amorphous InGaZnO4 capped with amorphous HfO2, Ga vacancy with added 2 H (charge +2; spin moment 1 μB; 2.3 Å into the amorphous InGaZnO4 from the interface; nearest its centre are O at 1.7 Å, O at 2.0 Å and H at 2.3 Å) in a stack by PBEsol on HSE06 geometries (remark: atoms' shifts narrowly missed their lab check; one small model of the interface; includes a wider rearrangement of the stack; atoms move off their sites) → defect-induced In 3d BE shift in the initial-state approximation (one atom, 4.0 Å from the defect center) 0.07 eV, defect-induced Ga 2p BE shift in the initial-state approximation (one atom, 4.0 Å from the defect center) 0.16 eV, defect-induced Ga 2p BE shift in the initial-state approximation (one atom, 4.3 Å from the defect center) 0.26 eV, defect-induced O 1s BE shift in the initial-state approximation (one atom, 5.0 Å from the defect center) 0.30 eV, defect-induced Hf 4f BE shift in the initial-state approximation (one atom, 5.2 Å from the defect center) 0.15 eV, defect-induced O 1s BE shift in the initial-state approximation (one atom, 5.6 Å from the defect center) 0.02 eV